Computed values

When Al(CH₃)₂Cl* → Al(CH₃)Cl* + CH₃* on Al/Rh-terminated RhAl(110) with 15.8 Rh/nm² preadsorbed (simulation cell of 1.01 nm² in the surface plane) is calculated with harmonic transition-state theory on RPBE//rev-vdW-DF2 (remark: no saddle, as the path falls straight to the products; may be too fast, as any rise to the separated fragments isn't counted), the log10 of the reaction probability per collision from the gas (300 °C) is 0.0.